Computed values

the reaction CH3NCCH* → CH2NCCH* + H* on Al/Cu-terminated θ-CuAl2(101); harmonic transition-state theory on optB88-vdW//rev-vdW-DF2 (remark: the same calculation in rev-vdW-DF2 missed its lab check on barriers); log10 of the forward rate constant in s⁻¹ at 200 °C 1.9; log10 of the forward rate constant in s⁻¹ at 300 °C 3.8; log10 of the forward rate constant in s⁻¹ at 400 °C 5.2; log10 k_b (s⁻¹ per site, unit coverages) at 300 °C 7.7
F migration along the Ti-terminated Rh(111)/TiN(111) coincidence interface, near-coincidence 16:13 cell, rotated through 13.9°, TiN layer under -0.4% and -0.4% in-plane strain; r²SCAN (remark: this method missed its lab check; an idealized interface); migration energy of the F–vacancy pair on Rh sites along [-101] 2.25 eV; migration energy of the F–vacancy pair on Rh sites along [1-21] 2.25 eV; interstitial F migration energy along [-101] 1.90 eV; interstitial F migration energy along [1-21] 1.90 eV
amorphous oxide of In and Ga in the atomic ratio 1:2, O atom (neighbours Ga at 1.86 Å (which has 3 O), Ga at 1.87 Å (4 O), Ga at 2.33 Å (5 O); 3.0 Å from the defect) at an O vacancy with one H 3.7 Å away (charge 0; as H on metal; the missing O was bonded to 3 Ga; the metals nearest to the vacant site are Ga at 1.7 Å, In at 2.2 Å, In at 2.3 Å, In at 3.0 Å and Ga at 3.4 Å); r²SCAN (remark: not checked against measurements; a learned potential made the glass; this form is never the stable one in HSE06); ¹⁷O isotropic hyperfine coupling constant -19.8 MHz; smallest-magnitude principal component of the oxygen-17 hyperfine interaction -12.2 MHz; intermediate-magnitude principal value of the ¹⁷O hyperfine tensor -12.5 MHz; ¹⁷O hyperfine coupling A_zz (largest-magnitude principal value) -34.8 MHz
A-lanthanum oxide, La-site C, spin-polarized, total moment 1 μB at charge state -4 and 0 μB at charge state -5; r²SCAN (remark: the same atoms are lower as another defect; an unsure charge correction; the host also self-traps holes; such barriers missed their lab check, and real ones can be far lower); Marcus barrier for hole capture in charge state -5 2.04 eV
elementary step O₃* → O₂* + O* on PF₃-covered Ru(0001) with 2.9 preadsorbed PF₃ per nm², 1.02 nm² surface supercell; harmonic transition-state theory on RPBE//rev-vdW-DF2 (remark: an adsorbed state may be short-lived; no saddle was found on the path); log10 k_b (s⁻¹ per site, unit coverages) at 300 °C -30.5
amorphous oxide of In and Zn in the atomic ratio 1:5, O atom (neighbours Zn at 1.86 Å (which has 4 O), Zn at 1.90 Å (4 O), Zn at 1.91 Å (5 O)), defect-free melt-quenched model 6, after rearrangement to a lower-energy configuration, 1 eV broadening, energies calibrated against the measured peak of ZnO; LAK with a full core hole on r2SCAN geometries (remark: such values missed their lab check; a learned potential made the glass); O K-edge absorption threshold (taken at a cross-section of 0.25 Mb) 531.51 eV; spectral centroid E_c of the oxygen K-edge absorption in the range 528 to 548 eV 538.69 eV; energy of the 1st of 4 peaks in the oxygen K-edge X-ray absorption spectrum 534.1 eV; O K-edge absorption peak energy (2nd of 4 peaks) 536.5 eV; oxygen K-edge NEXAFS peak position (3rd peak out of 4) 537.9 eV; location of the 4th of 4 maxima in the O K-edge absorption cross-section 546.9 eV
elementary step AlI₃* → AlI₂* + I* on the Al-terminated (110) surface of Al₃Ti at a preadsorbed Al coverage of 17.1 nm⁻², 1.4 nm² surface supercell; r2SCAN+rVV10//rev-vdW-DF2 (remark: the same calculation in rev-vdW-DF2 missed its lab check on clean surfaces' barriers; the surface itself rearranges; the top lies below the separated reactants or products); forward barrier E_a,fwd, referenced to the adsorbed reactant -0.06 eV
gaseous Pt(CH3CH(CH3)O)F5; ωB97M-V//ωB97X-D3(BJ) (remark: a species has a lower, rearranged form); 2S+1 (ground state) 3